silicon (100) surface in the 2×1 reconstruction with one fluorine atom at each end of every dimer, etch step F2(g) → F (on a further Si and a further Si) + F (on the site's neighbour Si), with the surface's Si-Si parted (the first reaction of F2 near the C-Si back bond of (*Si)2(*SiF)CF; C in place of the reacting Si atom), A_cell = 1.18 nm² / transition-state theory on HSE06-D3(BJ)//r²SCAN+rVV10 (remark: r2SCAN+rVV10 missed its lab check on barriers; another bond may react more easily) / log10 of the elementary-step rate per free surface site in s⁻¹ from the gas at p = 1 Torr and T = 25 °C 0.0 / log10 of the elementary-step rate per free surface site in s⁻¹ from the gas at p = 1 Torr and T = 250 °C 1.4 / log10 of the elementary-step rate per free surface site in s⁻¹ from the gas at p = 1 Torr and T = 600 °C 2.3
amorphous SiO2 with 4.1 OH per nm², etch step (*O)3SiF + CH3F(g) → (*O)2SiF2 + *OCH3 (CH3F breaking the Si-O back bond), at the Si that starts bonded to F at 1.58, O at 1.60, O at 1.61 and O at 1.63 Å, whose 1.63 Å bond breaks, 1.45 nm² cell / transition-state theory on HSE06-D3(BJ)//r²SCAN+rVV10 with a ωB97M-V cluster correction (remark: r2SCAN+rVV10 missed its lab check on barriers; one patch of a glass that a learned potential made; one site of one small amorphous model; the reference surface relaxed to a lower form; the surface is metastable, as it has a lower form) / log10 of the elementary-step rate per free surface site in s⁻¹ from the gas at p = 1 Torr and T = 25 °C -36.7 / log10 of the elementary-step rate per free surface site in s⁻¹ from the gas at p = 1 Torr and T = 250 °C -20.0 / log10 of the elementary-step rate per free surface site in s⁻¹ from the gas at p = 1 Torr and T = 600 °C -10.8 / common logarithm of the rate coefficient in s⁻¹ for crossing the barrier from the adsorbed state at 25 °C -32.4 / common logarithm of the rate coefficient in s⁻¹ for crossing the barrier from the adsorbed state at 250 °C -13.5 / common logarithm of the rate coefficient in s⁻¹ for crossing the barrier from the adsorbed state at 600 °C -3.4
Cl-passivated Si(001)-(2×1), reaction SiH4(g) + Cl* → SiH3* + HCl(g) (exchange with a surface group; the two bonds swap partners) at a surface Ge atom next to Ge, in-plane supercell area 2.36 nm² / transition-state theory on ωB97M-V//r²SCAN+rVV10 (remark: not checked against measurements; other bonds change too) / common logarithm of the barrier-crossing frequency per free site, in s⁻¹, from the gas at 1 Torr and 400 °C -8.8 / common logarithm of the barrier-crossing frequency per free site, in s⁻¹, from the gas at 1 Torr and 600 °C -6.0 / common logarithm of the barrier-crossing frequency per free site, in s⁻¹, from the gas at 1 Torr and 800 °C -4.2 / common logarithm of the barrier-crossing frequency per free site, in s⁻¹, from the gas at 1 Torr and 1000 °C -3.0